Relaxed structures from a DFT study of the aqueous cleavage of the Ge-H bond of Ge(SiH3)3-H (a cluster model of SiGe) by F⁻ with NH4⁺; 3 further explicit waters, its parts already together

They can include metastable forms and fragments. Learned potentials proposed many of the starting structures.

The reactants' complex (1 F, 1 Ge, 20 H, 1 N, 3 O and 3 Si atoms, singlet), relaxed in B3LYP-D4 in a continuum of water:
29
pbc="F F F"
Si 0.401 -1.756 3.097
Ge -0.2 -1.172 0.857
Si -2.576 -1.004 0.65
Si 0.661 -2.8 -0.67
H 0.42 0.199 0.52
F 0.971 3.137 -0.476
N 1.842 1.106 -1.866
O -0.778 0.451 -2.759
O 1.247 2.601 2.065
O -1.471 2.514 -1.096
H -0.103 -0.742 4.061
H 1.878 -1.849 3.238
H -0.19 -3.074 3.447
H -3.087 0.161 1.418
H -2.968 -0.84 -0.774
H -3.219 -2.237 1.176
H 2.147 -2.787 -0.667
H 0.189 -2.525 -2.052
H 0.198 -4.156 -0.275
H 2.479 1.38 -2.62
H 2.301 0.404 -1.278
H 0.965 0.708 -2.268
H 1.568 1.956 -1.279
H -1.147 -0.396 -2.469
H -1.147 1.125 -2.134
H 0.984 1.672 2.144
H 1.142 2.802 1.095
H -0.553 2.787 -0.807
H -1.955 2.334 -0.277

The products' complex (1 F, 1 Ge, 20 H, 1 N, 3 O and 3 Si atoms, singlet), relaxed in B3LYP-D4 in a continuum of water:
29
pbc="F F F"
Si 1.568 -1.5 0.86
Ge 0.601 0.664 0.587
Si 1.22 2.121 2.386
Si -1.531 1.245 -0.323
H 0.359 4.15 -0.467
F -0.869 -0.291 2.16
N -1.255 -2.374 -1.693
O 1.749 1.19 -0.884
O -2.057 -2.231 0.998
O 0.861 -0.705 -2.599
H 0.691 -2.613 0.424
H 1.893 -1.704 2.296
H 2.838 -1.597 0.089
H 1.629 1.328 3.576
H 2.358 3.005 2.012
H 0.077 2.987 2.781
H -2.3 2.023 0.682
H -2.353 0.082 -0.738
H -1.346 2.11 -1.523
H -0.965 -3.342 -1.871
H -1.533 -2.278 -0.681
H -2.065 -2.161 -2.286
H -0.468 -1.731 -1.948
H 1.09 4.252 -0.28
H 1.563 2.098 -1.168
H -3.006 -2.04 1.032
H -1.615 -1.462 1.479
H 1.617 -1.256 -2.853
H 1.248 0.03 -2.049
